Simulation summary

## LaRh2Si2 in I4/mmm, r2SCAN structure
DFT-PBEsol results
mean Fermi velocity: 5.00 ×10⁵ m/s

## o-ZrO₂ (Pca2₁, polar), (101) film, -2% biaxial strain, single domain, axis 1 = long axis, axis 3 ∥ P (fluorite reference)
DFT (LDA) results
remark: not checked against measurements
piezoelectric constant e33: -2.18 C/m²
piezoelectric constant e31: -1.10 C/m²
piezoelectric constant e32: -2.16 C/m²
piezoelectric constant e15: -0.17 C/m²
piezoelectric constant e24: 0.73 C/m²

## trimolybdenum silicide (Mo₃Si) in Pm3̄n, F hopping between interstitial positions
RPBE + harmonic transition-state theory on rescaled r2SCAN geometries and vibrations results
remark: not checked against measurements; most of the impurity would be trapped at vacancies, so a measured diffusivity would be lower
log10 of the diffusivity in m²/s (100 °C): -10.4
log10 of the diffusivity in m²/s (400 °C): -8.9
log10 of the diffusivity in m²/s (800 °C): -8.2
activation energy of diffusion (Arrhenius slope at 400 °C): 0.25 eV
log10 of the diffusion prefactor D0 in m²/s (400 °C): -7.0

## c-indium sesquioxide, Bi dopant on an In site, 24d site, 6-fold O coordination, mean distance 2.19 Å
DFT-HSE06 results
remark: spin-orbit coupling matters here, and is left out; a charge may not be stable; the host's gap may be too narrow
transition level above valence band (+2/+1): 1.66 eV
transition level below conduction band (+2/+1): 0.95 eV
transition level above valence band (+1/0): 1.75 eV
transition level below conduction band (+1/0): 0.86 eV

## the reaction Al(acac)(CH3)2* → Al(acac)(CH3)* + CH3* on Al-terminated θ-CuAl2(001), acac: acetylacetonate
r2SCAN+rVV10//rev-vdW-DF2 results
remark: this method puts whole depositions too far uphill
reaction energy (each species adsorbed separately): -0.19 eV

## amorphous 1:1:2 indium-gallium-zinc oxide, O atom (bonded to 1 Ga and 2 Zn; 2.75 Å from the defect) at an O vacancy (charge +2; the missing O was bonded to 1 In and 3 Zn; nearest metals In at 2.1 Å, Zn at 2.3 Å, Zn at 2.5 Å, Zn at 2.8 Å and Ga at 3.4 Å)
DFT-r2SCAN results
remark: such values missed their lab check; a learned potential made the glass
quadrupole coupling C_Q of ¹⁷O: 4.92 MHz
field-gradient asymmetry η: 0.49

## clean Mo(110), reaction RuCp2 → C10H9Ru* + H* (by C-H scission; RuCp2 = bis(cyclopentadienyl)ruthenium), in-plane cell area 1.12 nm², pressure of the gas 10 Pa
transition-state theory on optB88-vdW//r2SCAN+rVV10 results
remark: r2SCAN+rVV10 missed its lab check on sticking probabilities; crowded by its periodic images; the adsorbed molecule has a nearly broken bond
Arrhenius activation energy of the reaction from the adsorbed state (250 °C): 0.68 eV
log10 of the rate constant of the reaction from the adsorbed state in s⁻¹ (250 °C): 5.8

## palladium silicide (Pd₂Si) in P6̄2m, freestanding nanowire (growth direction [0001], diameter 0.56 nm), 6 atoms per unit cell, composition Pd₄Si₂, T = 300 K, transport along the wire axis
PBEsol + non-self-consistent spin-orbit coupling on rescaled r2SCAN geometries results
remark: not checked against measurements; partly reconstructed from the ideal cut
ballistic conductance (Fermi level shifted by -0.2 eV): 3.99 G₀
ballistic conductance (Fermi level shifted by -0.1 eV): 4.02 G₀
ballistic conductance (Fermi level shifted by +0.1 eV): 4.98 G₀
ballistic conductance (Fermi level shifted by +0.2 eV): 5.08 G₀

## gaseous CuHCl, name: chlorohydridocopper
ωB97M-V//ωB97X-D3(BJ) results
Cu 3d share of the extra electron's orbital in the relaxed anion: 57 %
Cu 4s share of the extra electron's orbital in the relaxed anion: 29 %
H 1s share of the extra electron's orbital in the relaxed anion: 12 %
root-mean-square radius of the extra electron's orbital in the relaxed anion: 1.3 Å

## amorphous Al₂O₃ with 7.2×10¹⁴ OH/cm², reaction [C6H6N]* + Mo(CO)6 → [C6H6N]Mo(CO)5* + CO at a full inhibitor layer of aniline (bound by aniline + OH* → C6H6N* + H2O; 4.5 per nm²), less one molecule per cell,, in-plane cell area 1.11 nm², pressure of the gas 10 Pa
transition-state theory on ωB97M-V//r2SCAN+rVV10 results
remark: not checked against measurements; one patch of a glass that a learned potential made; the slab has a lower form; with estimated vibrations
log10 of the net rate per site in s⁻¹, ignoring competing reactions (150 °C): -14.3
log10 of the net rate per site in s⁻¹, ignoring competing reactions (250 °C): -11.6
log10 of the net rate per site in s⁻¹, ignoring competing reactions (350 °C): -9.8

## amorphous 5:1:6 indium-gallium-zinc oxide, O atom (bonded to 3 In; 3.54 Å from the defect) at an O vacancy holding one H (charge +1; as H on metal; the missing O was bonded to 4 In; nearest metals In at 1.9 Å, In at 2.3 Å, In at 2.3 Å, In at 2.4 Å and In at 3.8 Å)
DFT-r2SCAN results
remark: not checked against measurements; a learned potential made the glass; without the cell's charged background, about 0.2 eV higher per unit of positive charge; with the core hole its sign may differ
initial-state O 1s binding-energy shift (relative to its element's mean in the defect-free film): -0.27 eV
initial-state O 1s binding-energy shift (relative to the same atom without the defect): 0.09 eV

## interstitial H in amorphous In-Zn oxide (In:Zn = 1:3), charge +1, as a hydroxyl whose O is bonded to Zn at 1.96 Å, Zn at 2.03 Å, Zn at 2.12 Å, with the next O 1.64 Å from H
DFT-r2SCAN results
remark: a learned potential made the glass; this method's wavenumbers just missed their lab check
harmonic O-H stretch wavenumber: 2834 cm-1
O-H bond length: 1.011 Å
Bader charge of H: 0.63 e

## CH₃CH₂CH₂ adsorbed on the Co/Si-terminated CoSi(100) surface
r2SCAN+rVV10//rev-vdW-DF2 results
remark: the same calculation in rev-vdW-DF2 missed its lab check; the slab's lower magnetic state isn't used
formation energy (against CH4(g) and H2(g)): 1.22 eV

## TaI₂_ads → TaI_ads + I_ads on aluminum-terminated Al₃Ta(110)
harmonic transition-state theory on RPBE//rev-vdW-DF2 results
log10 of the forward rate constant in s⁻¹ (200 °C): 5.7
log10 of the forward rate constant in s⁻¹ (300 °C): 6.8
log10 of the forward rate constant in s⁻¹ (400 °C): 7.6
log10 of the backward rate constant in s⁻¹ (300 °C, per site at unit coverages): 10.5

## quartz (silicon dioxide) in P3₂21, H–B complex (Hᵢ–B_Si), total magnetization (μB): 1 for q = -1, 0 for q = -2
DD-r2SCAN results
remark: one charge is never the lowest (negative U); it has rearranged away from the named sites; the pair isn't bound at some charges
transition level above valence band (-1/-2): 7.41 eV
transition level below conduction band (-1/-2): 3.17 eV

## gas-phase formation of Ta(NH₂NH)I₄ and HI from TaI₅ and N₂H₄ by protonolysis
ωB97X-D3(BJ) results
Ta-I distance (reacting bond in the first reactant): 2.61 Å
Ta-I Mayer bond order (reacting bond in the first reactant): 1.26
Hirshfeld charge on the Ta in the first reactant: 0.34 e
H-N distance (reacting bond in the second reactant): 1.02 Å
H-N Mayer bond order (reacting bond in the second reactant): 0.99

## Lu₂Ni₃Si₅ in Ibam, r2SCAN-optimized geometry with lattice parameters c < a < b
DFT-HSE06 results
product ρλ of resistivity and mean free path (constant mean free path, along a): 32.8 ×10⁻¹⁶ Ω m²
product ρλ of resistivity and mean free path (constant mean free path, along b): 22.0 ×10⁻¹⁶ Ω m²
product ρλ of resistivity and mean free path (constant mean free path, along c): 18.3 ×10⁻¹⁶ Ω m²
product ρλ of resistivity and mean free path (constant mean free path, from the conductivity's mean over directions): 23.0 ×10⁻¹⁶ Ω m²

## layered hexagonal (held flat) Al0.67Sc0.33N with In on 4.17% of the cation sites, stress-free, one quasi-random Al30Sc16In2N48 cell
r2SCAN+rVV10 results
remark: not checked against measurements
lattice constant a: 3.446 Å
lattice constant c: 4.317 Å

## HCOO* dissociation to HCO* + O* at the (111) surface of copper
RPBE//rev-vdW-DF2 results
activation barrier from the adsorbed reactant: 2.23 eV

## bare Ru(0001), reaction NiCp2 → Ni(C5H5)* + C5H5* (NiCp2 = bis(cyclopentadienyl)nickel), 1.01 nm² cell
rev-vdW-DF2//r2SCAN+rVV10 results
remark: r2SCAN+rVV10 missed its lab check on barriers; a higher saddle may lie on the way; crowded by its periodic images
transition-state energy (relative to the separated reactants): -3.54 eV

## gas-phase dissociative ionization e⁻ + NHMe → CH3 + NH⁺ + 2 e⁻, parent molecule: methylaminyl radical
PBE0-D3(BJ)//ωB97X-D3(BJ) results
remark: not checked against measurements; a ground state's spin is unsure
thermochemical threshold energy at 0 K: 17.06 eV

## an isolated pair of neutral H and Kr atoms, lowest electronic state found, the interaction energy over the bare nuclei's repulsion
scalar-relativistic r2SCAN results
remark: not checked against measurements
screening function (0.6 Å apart): 0.0672
screening function (0.7 Å apart): 0.0480
screening function (0.8 Å apart): 0.0343
screening function (0.9 Å apart): 0.0250
screening function (1 Å apart): 0.0186
screening function (1.1 Å apart): 0.0142

## Al(C2H5)2 adsorbed on Al-terminated RuAl(100)
optB88-vdW//rev-vdW-DF2 results
remark: the same calculation in rev-vdW-DF2 missed its lab check
formation energy (against Al(s), CH4(g) and H2(g)): 2.09 eV

## hydrogen-covered germanium (111), band of the scissor of AsH2 bonded to Ge (one mode per cell) at the reacting site after the step AsH3(g) + H* → AsH2* + H2(g) (at a surface Ge atom), simulation cell of 1.2 nm²
rev-vdW-DF2 results
remark: the product may have lower forms
harmonic wavenumber: 942 cm-1

## gas-phase reaction Te(OEt)2 → Te(OH)(OEt) + C2H4
transition-state theory on ωB97M-V//PBE0-D3(BJ) results
remark: not checked against measurements
log10 of the high-pressure rate constant in s⁻¹ (200 °C): -13.5
log10 of the high-pressure rate constant in s⁻¹ (300 °C): -8.6
log10 of the high-pressure rate constant in s⁻¹ (400 °C): -5.1

## HfO₂ in the amorphous state, reaction Hf-O + H2 → Hf-H + H-O of one molecule with one Hf-O bond, at one 1.91 Å bond picked for a low product, with the attacked Hf bonded to 6 O, and the leaving O to 2 Hf at an angle of 140° to the bond, at the transition state
r2SCAN+rVV10 results
remark: a learned potential made the glass; other bonds change too; the attacked bond doesn't fully break
imaginary wavenumber with the rest of the glass held still: 632 cm-1
distance from the attacked Hf to the leaving O: 2.02 Å
distance from the attacked Hf to the molecule's attacking H: 2.41 Å
distance from the molecule's attacking H to the transferred H: 1.00 Å
distance from the leaving O to the transferred H: 1.20 Å

## wurtzite ZnO in P63mc, Ca on Zn's site, neutral, averaged over directions
PBEsol (partly with r2SCAN force constants) + T-matrix and Boltzmann transport results
remark: the same calculation in r2SCAN missed its lab check
lattice thermal conductivity at 300 K (1e17 defects/cm³): 46.4 W/(m K)
lattice thermal conductivity at 300 K (1e18 defects/cm³): 46.2 W/(m K)
lattice thermal conductivity at 300 K (1e19 defects/cm³): 45.0 W/(m K)
lattice thermal conductivity at 300 K (1e20 defects/cm³): 37.8 W/(m K)
lattice thermal conductivity at 300 K (1e21 defects/cm³): 20.4 W/(m K)

## layered hexagonal phase of GaN with a scandium cation fraction of 16.7%, constrained to stay flat, lattice-matched in plane to wurtzite (0001), biaxially strained by -1%, one SQS supercell (Ga₄₀Sc₈N₄₈)
HSE06 on r2SCAN+rVV10 geometries results
remark: not checked against measurements
energy relative to the wurtzite film: 507.4 meV per formula unit

## electron ionization of gaseous AlCl(OH) with neutral loss of AlCl to leave OH⁺ and 2 free electrons
CCSD(T)//ωB97X-D3(BJ) results
remark: not checked against measurements
thermochemical threshold energy at 0 K: 16.32 eV

## one He atom on free-standing monolayer 1H-MoS2 with two neighbouring S vacancies in the upper face, in its physisorption well on the upper side
r2SCAN+rVV10 results
net spin moment: 0.00 μB

## SiO2 on Si(001) (model 3), O atom (bonded to 2 Si at 1.62 to 1.68 Å with an angle of 118°; 3.7 Å from the defect's centre; 0.5 Å into the Si from the interface) at a Si dangling bond (backed by three Si, a centre of the Pb family) with added F (charge 0; 0.5 Å into the Si from the interface) in a stack
PBEsol ΔSCF on HSE06 geometries results
remark: atoms' shifts narrowly missed their lab check; one small model of the interface; includes this model's interface dipole
core-level O 1s binding-energy shift (relative to the mean line inside the amorphous SiO2 without the defect): -1.57 eV
initial-state part of the O 1s shift (relative to the mean line inside the amorphous SiO2 without the defect): -0.18 eV
final-state (screening) part of the O 1s shift (relative to the mean line inside the amorphous SiO2 without the defect): -1.39 eV

## Te-substituted Hf₀.₅Zr₀.₅O₂ (monoclinic, P21/c) with a Te cation fraction of 6.25%, 0 GPa, Hf₁₅Zr₁₅Te₂O₆₄ quasirandom supercell, single configuration
r2SCAN+rVV10 results
effective coordination number of Te: 4.0
mean bond length of Te: 2.023 Å
effective coordination number of Hf: 6.7
mean bond length of Hf: 2.131 Å
effective coordination number of Zr: 6.7
mean bond length of Zr: 2.142 Å